amorphous HfO2 with 6.7 F per nm², ligand transfer F* + GeCl4 → Cl* + GeFCl3, which hands Cl to a top Hf atom (originally bonded to 5 F and 1 O), 1.19 nm² cell
functional: r2SCAN+rVV10
remark: one patch of a glass that a learned potential made; the surface is metastable, as it has a lower form
QTAIM charge of the reacting Hf atom in the transition state: 2.78 e
QTAIM charge of the reacting F atom in the transition state: -0.75 e
QTAIM charge of the reacting Ge atom in the transition state: 2.08 e
QTAIM charge of the reacting Cl atom in the transition state: -0.58 e

amorphous In-Ga oxide (In:Ga = 1:5), Ga atom (with a share of the trapped electrons; neighbours O at 1.89, 1.92 and 2.09 Å; nearest metal In at 2.66 Å; 2.71 Å from the defect) at interstitial H (charge -1; as a hydroxyl; nearest metals Ga at 2.5 Å, In at 2.7 Å, Ga at 2.7 Å, Ga at 2.9 Å and Ga at 2.9 Å)
functional: r2SCAN
remark: such values missed their lab check; a learned potential made the glass; metals trap two of the electrons, and in HSE06 such forms are almost never as stable as charge +1
⁷¹Ga quadrupolar coupling constant C_Q: 19.3 MHz
electric field gradient asymmetry parameter: 0.47

reaction HfH(cyclo[CCHCHCHCH])Cp(NH)* → HfH(cyclo[CCHCHCHCH])(Cp)* + NH* on Hf/N-terminated HfN(100)
functional: harmonic transition-state theory on rev-vdW-DF2
remark: this method missed its lab check on barriers
log10(k_f/s⁻¹) at 200 °C: -4.3
log10(k_f/s⁻¹) at 300 °C: -1.3
log10(k_f/s⁻¹) at 400 °C: 0.7
log10(k_rev/s⁻¹) at 300 °C, per site at unit coverages: 12.9

HfZrO4 in Pc, N on O's site next to N on O's site, polar orthorhombic phase, Hf and Zr in alternate (001) planes, charge +3, spin 1/2, on the O site with 2 Hf and 1 Zr at a mean 2.11 Å and the O site with 2 Hf and 2 Zr at a mean 2.19 Å, about C1 symmetry, nucleus: O with 2 Hf at 2.04 to 2.15 Å and 1 Zr at 2.18 Å, 2.61 Å from the atom with the most spin
functional: PBEsol on HSE06 geometries
isotropic ¹⁷O hyperfine constant A_iso: -9.30 MHz
¹⁷O anisotropic HFCC A_aniso (A∥ = A_iso + 2A_aniso): -4.47 MHz
¹⁷O quadrupolar coupling constant C_Q: 0.69 MHz
site spin magnetisation (Voronoi-cell integration): 0.029 electrons

the aqueous cleavage of the Si-O bond of Si(CH3)2(OH)-OSi(OH)3 (a cluster model of a low-k organosilicate) by two HF, 3 further explicit waters, etchant at 1 mol/L, its parts already together, associative path
functional: ωB97M-V/SMD//B3LYP-D4
remark: this method missed its lab check
ΔG of the reactant complex vs. separated reactants (25 °C): 15.9 kJ/mol
Gibbs free energy of the first transition state (Si-F bond formation) relative to the separated reactants at 25 °C: 66.6 kJ/mol
relative Gibbs energy of the intermediate adduct (25 °C, separated reactants taken as zero): 37.7 kJ/mol
G(TS2) − ΣG(isolated reactants) for Si–O bond breaking with 2 H transfers at 25 °C: 63.3 kJ/mol
G(product complex) − G(separated reactants) at 25 °C: 14.7 kJ/mol

Si-H bond oxidation by HO2⁻ in water (Si cluster model Si(SiH3)3-H), 2 further explicit waters, etchant at 1 mol/L, multistep oxidation
functional: DLPNO-CCSD(T)/CBS//B3LYP-D4 plus ωB97M-V/SMD solvation
remark: this method missed its lab check
activation free energy at 25 °C (largest rise from the reactants or any earlier minimum): 83.5 kJ/mol
log₁₀(k_TST/s⁻¹) per bond (25 °C, [etchant] = 1 M): -1.8

interface model of orthorhombic Hf0.5Zr0.5O2(100) on a-SiO2, added Al atom (bonded to 5 O at 1.81 to 1.87 Å; 1.9 Å into the orthorhombic Hf0.5Zr0.5O2 from the interface) at an O vacancy with 2 Al in place of Zr and Hf beside it (charge 0; 1.2 Å into the orthorhombic Hf0.5Zr0.5O2 from the interface) in a stack
functional: HSE06 ΔSCF
remark: atoms' shifts narrowly missed their lab check; one small model of the interface; the alloy is an ordered stand-in
core-level Al 2p binding energy (from the valence band maximum of orthorhombic Hf0.5Zr0.5O2, calibrated to one measured line): 71.84 eV

m-phase HfO2(001) contacted on both sides by TaN(001), Al on Hf's site (3.2 Å into the monoclinic HfO2(001) from the electrode's outer plane; nearest its centre are Al at 0.0 Å, O at 1.8 Å and O at 1.8 Å) in a stack
functional: PBEsol on r2SCAN geometries
remark: atoms' shifts narrowly missed their lab check; one small model of the interface; the stack has a lower, rebuilt form; includes a wider rearrangement of the stack; atoms move off their sites
initial-state O 1s BE with the defect minus that without it, for one atom 3.2 Å from the defect center: 0.09 eV
initial-state O 1s BE with the defect minus that without it, for one atom 3.3 Å from the defect center: -0.20 eV
initial-state Hf 4f BE with the defect minus that without it, for one atom 3.4 Å from the defect center: -0.02 eV
initial-state N 1s BE with the defect minus that without it, for one atom 3.5 Å from the defect center: -0.41 eV
initial-state Ta 4f BE with the defect minus that without it, for one atom 3.5 Å from the defect center: 0.02 eV
initial-state Hf 4f BE with the defect minus that without it, for one atom 3.5 Å from the defect center: -0.11 eV

gaseous Te(NHMe)(NEtMe), name: (ethylmethylamido)(methylamido)tellurium
functional: binary-encounter-Bethe (BEB) theory on G0W0 levels//ωB97X-D3(BJ)
remark: not checked against measurements
⟨σ_ion v⟩ for Maxwellian electrons at kT_e = 2 eV: 1.3e-15 m³/s
⟨σ_ion v⟩ for Maxwellian electrons at kT_e = 3 eV: 7.7e-15 m³/s
⟨σ_ion v⟩ for Maxwellian electrons at kT_e = 5 eV: 4e-14 m³/s
⟨σ_ion v⟩ for Maxwellian electrons at kT_e = 10 eV: 1.8e-13 m³/s

the gas-phase protolysis SiBr4 + CH3CH(CH3)OH → SiBr3OCH(CH3)2 + HBr
functional: transition-state theory with Eckart tunneling on ωB97M-V//ωB97X-D3(BJ)
remark: this method missed its lab check on rates; part of the path wasn't followed, so the barrier may be higher
log10 of the high-pressure-limit rate constant (cm³ molecule⁻¹ s⁻¹) at 100 °C: -22.0
log10 of the high-pressure-limit rate constant (cm³ molecule⁻¹ s⁻¹) at 200 °C: -20.6
log10 of the high-pressure-limit rate constant (cm³ molecule⁻¹ s⁻¹) at 300 °C: -19.7
log10 of the high-pressure-limit rate constant (cm³ molecule⁻¹ s⁻¹) at 400 °C: -19.0

the reaction Rh(MeCp)(chd)* + H* → Rh(chd)* + MeCpH* on Rh(211) precovered with 11.2 H per nm², 1.78 nm² cell, MeCpH: 1-methylcyclopentadiene, chd: 1,3-cyclohexadiene
functional: harmonic transition-state theory on r2SCAN+rVV10//rev-vdW-DF2
remark: the same calculation in rev-vdW-DF2 missed its lab check on clean surfaces' barriers; an adsorbate's ring lies on the surface, and has nearly left its metal; the barrier may be too low, as DFT didn't follow the whole path; only an estimate, as no saddle converged; the slab's lower magnetic state isn't used; may be too fast, as any rise to the separated fragments isn't counted
log10(k_f/s⁻¹) at 200 °C, per site at unit coverages: 1.5
log10(k_f/s⁻¹) at 300 °C, per site at unit coverages: 3.6
log10(k_f/s⁻¹) at 400 °C, per site at unit coverages: 5.2

amorphous oxide with a metal composition of In:Ga:Zn = 2:3:1, Zn atom (bonded to 5 O at 1.97 to 2.19 Å), defect-free, quenched sample 6
functional: LAK on r2SCAN geometries
remark: such values missed their lab check; a learned potential made the glass
⁶⁷Zn C_Q: 14.8 MHz

a-In-Zn-O (cation ratio In:Zn = 1:1), O atom (of a hydroxyl; neighbours In at 2.19 Å (which has 5 O), In at 2.27 Å (6 O), In at 2.29 Å (6 O); H at 0.987 Å; 0.99 Å from the defect) at interstitial H (charge +1; as a hydroxyl; nearest metals In at 2.6 Å, In at 2.7 Å, In at 2.8 Å, Zn at 3.0 Å and In at 3.1 Å)
functional: LAK on r2SCAN geometries
remark: such values missed their lab check; a learned potential made the glass
electric quadrupole coupling constant C_Q of the O-17 nucleus: -5.41 MHz
electric field gradient asymmetry parameter: 0.40

a-In-Ga-O (cation ratio In:Ga = 1:1), In atom (bonded to 6 O at 2.09 to 2.47 Å), defect-free, quenched sample 8
functional: LAK on r2SCAN geometries
remark: such values missed their lab check, which had only other elements; a learned potential made the glass
¹¹⁵In quadrupolar coupling constant C_Q: 302 MHz

clean Cu(111), band of the skeletal bend at CH bonded to two C and Ru (mixed with the antisymmetric Ru-C stretch of CH bonded to two C and Ru; 2 modes per cell) at the reacting site after the step RuCp2 → Ru(C5H5)* + C5H5*, 0.9 nm² cell
functional: rev-vdW-DF2
remark: not checked against measurements; the product may have lower forms
IR intensity per cell from the dynamic dipole normal to the surface: 0.1 km/mol

TiRu in Pm-3m, point defect Nb_Ru
functional: optB86b-vdW on r2SCAN geometries
remark: not checked against measurements
defect formation energy of dissolved Nb, chemical potentials fixed by bulk Nb and bulk Ru: 1.46 eV